Simulation summary

crystal  space group  system  method  remark  result
Ni3Sn4  #12  applied [010]–[100] shear of +3.6%  LDA  -  density of electronic states g(E) within roughly 0.2 eV on either side of the Fermi level 0.400 states/eV per atom; strain-induced change in total energy 3.889 meV/atom; shearing stress (τ) 2.025 GPa
Cu3Te2  #164  -  PBEsol  -  density of electronic states g(E) within roughly 0.2 eV on either side of the Fermi level 0.329 states/eV per atom; G_H 24.50 GPa; Young's modulus (Voigt–Reuss–Hill average) 66.90 GPa; elastic constant C11 104.5 GPa; elastic constant C12 71.99 GPa; elastic constant C13 62.72 GPa
YC8  #191  -  vdW-DF3-opt2  -  density of electronic states g(E) within roughly 0.2 eV on either side of the Fermi level 0.190 states/eV per atom
In2Se  P-3m1  -1.5% biaxial strain in the (11-20) plane, other dimensions held  r2SCAN+rVV10  -  density of electronic states g(E) within roughly 0.2 eV on either side of the Fermi level 0.295 states/eV per atom; mean Fermi velocity ⟨v_F⟩ 8.709 10⁵ m/s
Mo2Si  #139  -  HISS  -  density of electronic states g(E) within roughly 0.2 eV on either side of the Fermi level 0.474 states/eV per atom; mean Fermi velocity ⟨v_F⟩ 5.493 10⁵ m/s
EuZn3In  #107  -  HSEsol  -  density of electronic states g(E) within roughly 0.2 eV on either side of the Fermi level 0.406 states/eV per atom; spin polarization near the Fermi level -0.40 %; largest on-site spin moment 7.000 μB
YMoB4  #191  -  PBEsol  -  density of electronic states g(E) within roughly 0.2 eV on either side of the Fermi level 0.291 states/eV per atom; G_H 205.4 GPa; Young's modulus (Voigt–Reuss–Hill average) 478.5 GPa; elastic constant C11 520.7 GPa; elastic constant C12 76.05 GPa; elastic constant C13 132.2 GPa
MgAuZn  #6  lattice fixed to that of MgRhZn  r2SCAN  -  density of electronic states g(E) within roughly 0.2 eV on either side of the Fermi level 0.208 states/eV per atom
YTaAs  I4/mmm  +1.5% biaxial strain in the (001) plane  MS-B86bl  -  density of electronic states g(E) within roughly 0.2 eV on either side of the Fermi level 0.613 states/eV per atom; strain-induced change in total energy 7.112 meV/atom; average in-plane stress (tensile positive) 3.687 GPa
RuCuAl2  #186  -  LDA  doubtful  density of electronic states g(E) within roughly 0.2 eV on either side of the Fermi level 0.437 states/eV per atom
Ta2GaC MAX phase  -  uniaxial [1-100] strain of +2.4%  PBEsol  -  density of electronic states g(E) within roughly 0.2 eV on either side of the Fermi level 0.401 states/eV per atom; strain-induced change in total energy 6.327 meV/atom; uniaxial stress (tension positive) 6.146 GPa
PtTe  #166  (0001) in-plane biaxial strain of +1.6%, no out-of-plane cell relaxation  OFR2  -  density of electronic states g(E) within roughly 0.2 eV on either side of the Fermi level 0.476 states/eV per atom; mean Fermi velocity ⟨v_F⟩ 7.594 10⁵ m/s
AgCuGa  #187  -  HSE06  -  density of electronic states g(E) within roughly 0.2 eV on either side of the Fermi level 0.218 states/eV per atom; mean Fermi velocity ⟨v_F⟩ 11.76 10⁵ m/s; G_H 35.30 GPa; Young's modulus (Voigt–Reuss–Hill average) 94.26 GPa; elastic constant C11 169.7 GPa; elastic constant C12 79.28 GPa
cobalt monoboride  #63  -  LDA  -  density of electronic states g(E) within roughly 0.2 eV on either side of the Fermi level 0.331 states/eV per atom; mean Fermi velocity ⟨v_F⟩ 3.341 10⁵ m/s
MgAuCuSn  #216  -  BEEF-vdW  -  density of electronic states g(E) within roughly 0.2 eV on either side of the Fermi level 0.319 states/eV per atom; mean Fermi velocity ⟨v_F⟩ 9.452 10⁵ m/s
CuAl2-type Ta2Ni  -  lattice fixed to that of Ta2Si  r2SCAN  -  density of electronic states g(E) within roughly 0.2 eV on either side of the Fermi level 0.974 states/eV per atom
HfAu2  P6/mmm  -  PBEsol  -  density of electronic states g(E) within roughly 0.2 eV on either side of the Fermi level 0.461 states/eV per atom; mean Fermi velocity ⟨v_F⟩ 6.348 10⁵ m/s
AuMgCuZn  F-43m  -  MS2  -  density of electronic states g(E) within roughly 0.2 eV on either side of the Fermi level 0.258 states/eV per atom; mean Fermi velocity ⟨v_F⟩ 12.74 10⁵ m/s
Pd2AgZn  #225  at p = 16 GPa  PBEsol  -  density of electronic states g(E) within roughly 0.2 eV on either side of the Fermi level 0.171 states/eV per atom; mean Fermi velocity ⟨v_F⟩ 10.24 10⁵ m/s
CdGe2SiP4  #42  -  PBEsol+D3  -  density of electronic states g(E) within roughly 0.2 eV on either side of the Fermi level 0.102 states/eV per atom
Hf2SSe2Te  #156  +1.5% [11-20] uniaxial strain, lateral dimensions fixed  rev-vdW-DF2  -  density of electronic states g(E) within roughly 0.2 eV on either side of the Fermi level 0.212 states/eV per atom
Ta5Pd2  #139  (001) in-plane biaxial strain of +2.4%, no out-of-plane cell relaxation  r2SCAN  -  density of electronic states g(E) within roughly 0.2 eV on either side of the Fermi level 0.866 states/eV per atom; strain-induced change in total energy 26.99 meV/atom; average in-plane stress (tensile positive) 9.805 GPa
ScPtRh2  #123  at p = 10 GPa  PBEsol+SOC  -  density of electronic states g(E) within roughly 0.2 eV on either side of the Fermi level 0.824 states/eV per atom
HfTiZn  #129  -  optB88-vdW  -  density of electronic states g(E) within roughly 0.2 eV on either side of the Fermi level 1.010 states/eV per atom